compound, system, functional, remark, result
clean (110) surface of tungsten, "reaction Mo(CO)6 → Mo(CO)5* + CO* at a full inhibitor layer of 1,3-dimethylimidazol-2-ylidene (bound by IMe → C5H7N2* + ½ H2; 3.4 per nm²), surface cell area 1.48 nm², p = 10 Pa", transition-state theory on r²SCAN+rVV10, "not checked against measurements; from a constrained structure, not a true saddle; other bonds change too; the top may be a constrained point on the way into the layer; with estimated vibrations", "log10 of the net rate per site in s⁻¹, ignoring competing reactions (150 °C) 3.2; log10 of the net rate per site in s⁻¹, ignoring competing reactions (250 °C) 2.5; log10 of the net rate per site in s⁻¹, ignoring competing reactions (350 °C) 2.0"
"Si(100)-2×1:H, with a single H on every dimer atom", "reaction Si-H* + hexyne → Si-(hexyne·H)* (hexyne = 3-hexyne), surface cell area 1.18 nm², p = 10 Pa", transition-state theory on optB88-vdW//r²SCAN+rVV10, r2SCAN+rVV10 missed its lab check on sticking probabilities; a higher saddle may lie on the way; an unconfirmed saddle, "log10 of the net rate per site in s⁻¹, ignoring competing reactions (150 °C) -8.9; log10 of the net rate per site in s⁻¹, ignoring competing reactions (250 °C) -7.4; log10 of the net rate per site in s⁻¹, ignoring competing reactions (350 °C) -6.3; log10 of the net rate per site in s⁻¹, ignoring competing reactions (450 °C) -5.5"
clean (111) surface of copper, "reaction [C5H7O2]* + Hf(OtBu)4 → OtBu* + [C5H7O2]Hf(OtBu)3* (Hf(OtBu)4 = tetrakis(tert-butoxo)hafnium) at a full inhibitor layer of acetylacetone (enol) (bound by Hacac → C5H7O2* + ½ H2; 2.7 per nm²), surface cell area 1.48 nm², p = 10 Pa", transition-state theory on r²SCAN+rVV10, "not checked against measurements; a product has no bond to the surface, and might desorb; from a constrained structure, not a true saddle; with estimated vibrations", "log10 of the net rate per site in s⁻¹, ignoring competing reactions (150 °C) -12.8; log10 of the net rate per site in s⁻¹, ignoring competing reactions (250 °C) -11.2; log10 of the net rate per site in s⁻¹, ignoring competing reactions (350 °C) -10.1"
amorphous Al2O3 with 7.2 OH per nm², "reaction O-H* + Mo(cht)(CO)3 → O-Mo(CO)3(cht·H)* (Mo(cht)(CO)3 = tricarbonyl(cycloheptatriene)molybdenum), 1.11 nm² cell, gas at 10 Pa", transition-state theory on HSE06-D3(BJ)//r²SCAN+rVV10, "r2SCAN+rVV10 missed its lab check on sticking probabilities; a lower path may exist; includes a surface proton's move; one patch of a glass that a learned potential made; the product can fall back, so it assumes a further step that takes 1 s; the slab has a lower form; with estimated vibrations", "log10 of the net rate per site in s⁻¹, ignoring competing reactions (150 °C) -10.3; log10 of the net rate per site in s⁻¹, ignoring competing reactions (250 °C) -11.3; log10 of the net rate per site in s⁻¹, ignoring competing reactions (350 °C) -11.9; log10 of the net rate per site in s⁻¹, ignoring competing reactions (450 °C) -12.4"
pristine TiN(100), "reaction SiH2I2 → SiH2I* + I* at a full inhibitor layer of aniline (bound by aniline → C6H6N* + ½ H2; 4.5 per nm²), surface cell area 1.78 nm², p = 10 Pa", transition-state theory on r²SCAN+rVV10, "not checked against measurements; from a constrained structure, not a true saddle; the product can fall back, so it assumes a further step that takes 1 s; the top may be a constrained point on the way into the layer; with estimated vibrations", "log10 of the net rate per site in s⁻¹, ignoring competing reactions (250 °C) -17.6; log10 of the net rate per site in s⁻¹, ignoring competing reactions (400 °C) -16.6; log10 of the net rate per site in s⁻¹, ignoring competing reactions (550 °C) -15.9"
clean (0001) surface of ruthenium, "reaction HfCp(NMe2)3 → Hf(C5H5)(NMe2)2* + NMe2* (HfCp(NMe2)3 = (cyclopentadienyl)tris(dimethylamido)hafnium) at a full inhibitor layer of HCOOH (bound by HCOOH → CHO2* + ½ H2; 7.6 per nm²), surface cell area 1.57 nm², p = 10 Pa", transition-state theory on r²SCAN+rVV10, "not checked against measurements; a structure isn't fully relaxed; from a constrained structure, not a true saddle; the final products' energy is unknown; the inhibitors move aside, over an unknown barrier; with estimated vibrations", "log10 of the net rate per site in s⁻¹, ignoring competing reactions (150 °C) -54.6; log10 of the net rate per site in s⁻¹, ignoring competing reactions (250 °C) -45.5; log10 of the net rate per site in s⁻¹, ignoring competing reactions (350 °C) -39.3"
a-HfO₂ (6.7 OH/nm²), "reaction O-[C3H9Si]* + Hf(NMe2)4 → O-Hf(NMe2)3* + [C3H9Si]NMe2 (Hf(NMe2)4 = tetrakis(dimethylamido)hafnium) at a full inhibitor layer of (diethylamino)trimethylsilane (bound by SiMe3(NEt2) + H* → SiC3H9* + C4H11N; 2.5 per nm²), less one molecule per cell,, surface cell area 1.19 nm², p = 10 Pa", transition-state theory on r²SCAN+rVV10, not checked against measurements; an unconfirmed saddle; one patch of a glass that a learned potential made; other bonds change too; with estimated vibrations, "log10 of the net rate per site in s⁻¹, ignoring competing reactions (150 °C) -13.7; log10 of the net rate per site in s⁻¹, ignoring competing reactions (250 °C) -12.6; log10 of the net rate per site in s⁻¹, ignoring competing reactions (350 °C) -11.8"
(3 NH₂ + 1 NH₃) per 4 top Al atoms on AlN(0001), "reaction N-H* + MoO2Br2 → N-MoOBr2(OH)*, surface cell area 1.00 nm², p = 10 Pa", transition-state theory on r²SCAN+rVV10, "this method missed its lab check on sticking probabilities; a lower path may exist; a proton moves first, over the path's highest saddle; includes a surface proton's move; other bonds change too; the polar slab has an unscreened field; the product can fall back, so it assumes a further step that takes 1 s; with estimated vibrations", "log10 of the net rate per site in s⁻¹, ignoring competing reactions (150 °C) -2.7; log10 of the net rate per site in s⁻¹, ignoring competing reactions (250 °C) -5.0; log10 of the net rate per site in s⁻¹, ignoring competing reactions (350 °C) -6.5; log10 of the net rate per site in s⁻¹, ignoring competing reactions (450 °C) -7.6"
amorphous Si₃N₄ surface with 4.3 NH₂ nm⁻² and 4.3 NH nm⁻², "reaction NH2* + benzotriazole → C6H4N3* + NH3, surface cell area 1.16 nm², p = 10 Pa", transition-state theory on ωB97M-V//r²SCAN+rVV10, r2SCAN+rVV10 missed its lab check on sticking probabilities; its edge-sharing tetrahedra may be unusually reactive; one patch of a glass that a learned potential made; the saddle may be that of another motion; the slab has a lower form, "log10 of the net rate per site in s⁻¹, ignoring competing reactions (150 °C) -2.3; log10 of the net rate per site in s⁻¹, ignoring competing reactions (250 °C) -1.8; log10 of the net rate per site in s⁻¹, ignoring competing reactions (350 °C) -1.5; log10 of the net rate per site in s⁻¹, ignoring competing reactions (450 °C) -1.3"
"methylated a-SiO₂ slab modeling SiOCH, bearing 2.8 Si-CH₃ groups and 1.4 OH groups per nm²", "reaction O-H* + Ru(tmm)(CO)3 → O-Ru(CO)3(tmm·H)* (Ru(tmm)(CO)3 = tricarbonyl(trimethylenemethane)ruthenium) at a full inhibitor layer of (dimethylamino)trimethylsilane (bound by SiMe3(NMe2) + H* → SiC3H9* + C2H7N; 0.7 per nm²), surface cell area 1.45 nm², p = 10 Pa", transition-state theory on optB88-vdW//r²SCAN+rVV10, "not checked against measurements; one patch of a glass that a learned potential made; the product can fall back, so it assumes a further step that takes 1 s; the slab may have a lower form; with estimated vibrations", "log10 of the net rate per site in s⁻¹, ignoring competing reactions (150 °C) -16.3; log10 of the net rate per site in s⁻¹, ignoring competing reactions (250 °C) -15.9; log10 of the net rate per site in s⁻¹, ignoring competing reactions (350 °C) -15.6"
a-TiO₂ (4.1 OH/nm²), "reaction O-H* + MoF6 → O-MoF5* + HF (with that O pulled off the surface in the product's settled form), surface cell area 1.46 nm², p = 10 Pa", transition-state theory on rev-vdW-DF2//r²SCAN+rVV10, this method missed its lab check on sticking probabilities; a higher saddle may lie on the way; an unconfirmed saddle; one patch of a glass that a learned potential made; with estimated vibrations, "log10 of the net rate per site in s⁻¹, ignoring competing reactions (150 °C) -0.1; log10 of the net rate per site in s⁻¹, ignoring competing reactions (250 °C) -0.1; log10 of the net rate per site in s⁻¹, ignoring competing reactions (350 °C) -0.1; log10 of the net rate per site in s⁻¹, ignoring competing reactions (450 °C) -0.1"
"W native oxide, modeled as a-WO₃ with 4.1 OH/nm²", "reaction [C5H13O2Si]* + Ru(tmm)(CO)3 → [C5H13O2Si]Ru(tmm)(CO)2* + CO (Ru(tmm)(CO)3 = tricarbonyl(trimethylenemethane)ruthenium) at a full inhibitor layer of trimethoxy(propyl)silane (bound by Si(nPr)(OMe)3 + H* → SiC5H13O2* + CH4O; 2.0 per nm²), surface cell area 1.46 nm², p = 10 Pa", transition-state theory on r²SCAN+rVV10, not checked against measurements; an unconfirmed saddle; one patch of a glass that a learned potential made; with estimated vibrations, "log10 of the net rate per site in s⁻¹, ignoring competing reactions (150 °C) -17.6; log10 of the net rate per site in s⁻¹, ignoring competing reactions (250 °C) -14.3; log10 of the net rate per site in s⁻¹, ignoring competing reactions (350 °C) -12.1"
Si₀.₅Ge₀.₅(100)-2×1 surface with one hydrogen atom bonded to each end of every dimer, "reaction Si2H6 → SiH2(SiH3)* + H* (opening one of the surface's Si-Ge bonds), surface cell area 1.22 nm², p = 10 Pa", transition-state theory on rev-vdW-DF2//r²SCAN+rVV10, this method missed its lab check on sticking probabilities; one random arrangement of the alloy; with estimated vibrations, "log10 of the net rate per site in s⁻¹, ignoring competing reactions (150 °C) -17.3; log10 of the net rate per site in s⁻¹, ignoring competing reactions (250 °C) -13.7; log10 of the net rate per site in s⁻¹, ignoring competing reactions (350 °C) -11.3; log10 of the net rate per site in s⁻¹, ignoring competing reactions (450 °C) -9.7"
amorphous MoO₃ with 4.1 × 10¹⁴ OH/cm² (model of Mo native oxide), "reaction [C4H9S]* + HfCl4 → Cl* + [C4H9S]HfCl3 at a full inhibitor layer of butanethiol (bound by BuSH + OH* → C4H9S* + H2O; 4.1 per nm²), less one molecule per cell,, surface cell area 1.46 nm², p = 10 Pa", transition-state theory on rev-vdW-DF2//r²SCAN+rVV10, not checked against measurements; no saddle was found; one patch of a glass that a learned potential made; the products lie above the transition state; with estimated vibrations, "log10 of the net rate per site in s⁻¹, ignoring competing reactions (150 °C) -2.2; log10 of the net rate per site in s⁻¹, ignoring competing reactions (250 °C) -0.4; log10 of the net rate per site in s⁻¹, ignoring competing reactions (350 °C) 0.7"
clean (110) surface of molybdenum, "reaction C4H7O* + H2 → butanal + H* at a full inhibitor layer of butanal (bound by butanal → C4H7O* + ½ H2; 5.9 per nm²), surface cell area 1.54 nm², p = 10 Pa", transition-state theory on optB88-vdW//r²SCAN+rVV10, r2SCAN+rVV10 missed its lab check on layers' densities and losses; a lower path may exist; the loss may only thin the layer; the reference surface relaxed to a lower form; the saddle may be that of another motion, "log10 of the net rate per site in s⁻¹, ignoring competing reactions (150 °C) -6.5; log10 of the net rate per site in s⁻¹, ignoring competing reactions (250 °C) -4.6; log10 of the net rate per site in s⁻¹, ignoring competing reactions (350 °C) -3.2; log10 of the net rate per site in s⁻¹, ignoring competing reactions (450 °C) -2.2"
hydroxylated monoclinic ZrO₂(1̄11) with 4.5 bridging OH nm⁻², "reaction C4H12NOSi* + H2 → C4H13NOSi + H* at a full inhibitor layer of bis(dimethylamino)dimethylsilane (bound by SiMe2(NMe2)2 + H* → SiC4H12N* + C2H7N; 2.3 per nm²), surface cell area 1.33 nm², p = 10 Pa", transition-state theory on optB88-vdW//r²SCAN+rVV10, r2SCAN+rVV10 missed its lab check on layers' densities and losses; a higher saddle may lie on the way; other bonds change too; with estimated vibrations, "log10 of the net rate per site in s⁻¹, ignoring competing reactions (150 °C) -24.8; log10 of the net rate per site in s⁻¹, ignoring competing reactions (250 °C) -18.3; log10 of the net rate per site in s⁻¹, ignoring competing reactions (350 °C) -13.9; log10 of the net rate per site in s⁻¹, ignoring competing reactions (450 °C) -10.8"